| formula | symmetry | system | method | substitution energy E_sub [eV] |
|---|---|---|---|---|
| K2SrBe2F8 | R-3m | substitutional Mg impurity at the Be site, 1 out of 8 | r2SCAN | 0.64 |
| Sn3PtS6Se2 | P3m1 | substitutional P impurity at the Se site (next to 3 Pt), 1 out of 6 | HSE06+D3(BJ) | 0.93 |